Simulation summary

With SCAN, we obtain for stannite CuZn₂GaS₄ (uniaxial strain ∥ [001]: -0.75%) a theoretical bandgap of 1.75 eV.
Calculations on Mg2SSe (P3m1) (+1% uniaxial strain along [0001]) with r²SCAN+D3(BJ) yield an elastic strain energy of 0.410 meV/atom and a σ (uniaxial, tension positive) of 0.596 GPa.
Calculations on Cd₂HgS₂Se (P3m1) with DFT (LDA) yield a formation energy per atom of -0.51 eV/atom.
With GW (G₀W₀@PBEsol), we obtain for Al3BN4 (P-43m) (+3.6% biaxial strain in the (001) plane, other dimensions held) a theoretical smallest direct gap of 4.380 eV.
When Sn (I41/amd) is measured, the shear modulus is 20.8 GPa. When Sn (β (tetragonal), I41/amd) is measured, the Young's modulus is 44 GPa. Calculations on hexagonal diamond Sn (P63/mmc) with DFT (r2SCAN) yield a GH of 25.51 GPa, a Hill-averaged Young's modulus of 64.06 GPa, a second-order elastic constant C11 of 80.89 GPa, a second-order elastic constant C12 of 28.63 GPa, a second-order elastic constant C13 of 19.89 GPa and a second-order elastic constant C33 of 94.72 GPa.
Calculations on YGaAl₂N₄ (P4̄2m) (at the lattice parameters of ScGaAl₂N₄) with PET-OMAD-S+D3(BJ) (machine-learned potential) (remark: without LO-TO splitting) yield an ω_max(Γ) of 743 cm^-1.
With MACE-MPA-0 (machine-learned potential), we obtain for Sn₃SSe₂ (P3̄m1) a volume of 26.8 Å3/atom.
Calculations on Cs₂S₃ (Cmc2₁) with TPSS yield a hole effective mass (harmonic mean over directions) of 3.782 m0.
Calculations on In2Ga2As3Sb (Pm) with DFT (PBEsol) yield a cell parameter a of 5.965 angstrom, a b lattice parameter of 4.218 angstrom, a c-axis lattice parameter of 8.505 angstrom, a ρ of 5.553 g/cm3, an average nearest-neighbour interatomic distance of 2.528 angstrom and a lattice parameter β (conventional cell) of 90.09 degrees.
With HSE06@PBE, we obtain for K₃TeF (Pm3̄m) a theoretical smallest direct gap of 3.388 eV.
With SevenNet-l3i5+D3(BJ) (machine-learned potential), we obtain for AgBiPCl (Pmn2₁) (uniaxial strain ∥ [100]: +1.5%) an elastic strain energy of 0.630 meV/atom and a σ (uniaxial, tension positive) of 0.592 GPa.
Calculations on Sr₄Ni₆TeO₁₆ (Fmm2) with PBE+U yield a formation energy per atom of -1.64 eV/atom.
With DFT (r2SCAN), we obtain for cubic BaSnO₃ (under biaxial strain of +3% in the (111) plane) an average in-plane normal stress (+ tensile, − compressive) of 8.935 GPa.
With DFT (PBEsol), we obtain for zinc-blende ZnSe (F-43m) (+3% biaxial strain in the (001) plane, other dimensions held) an average nearest-neighbour interatomic distance of 2.487 angstrom, a minimum distance from Zn to its nearest neighbors of 2.487 angstrom and a longest Zn bond length in the first coordination shell of 2.487 angstrom.
Calculations on CdSnS₂ (R3m) (uniaxial strain ∥ [11̄00]: -0.75%) with PBE0@PBE yield a theoretical smallest direct gap of 1.077 eV.
Experiment gives Na2SO4 (oF56, Fddd) a = 5.86 Å (on the paper's own axes). Experiment gives unstrained Na2SO4 (thenardite, Fddd) a density of 2.66 g/cm³. With DFT (PBEsol), we obtain for Na₂SO₄-V (under biaxial strain of +4.5% in the (001) plane) a cell parameter a of 6.144 angstrom, a b lattice parameter of 10.24 angstrom, a c-axis lattice parameter of 12.11 angstrom, a ρ of 2.477 g/cm3, an average nearest-neighbour interatomic distance of 1.729 angstrom and a minimum distance from O to its nearest neighbors of 1.497 angstrom.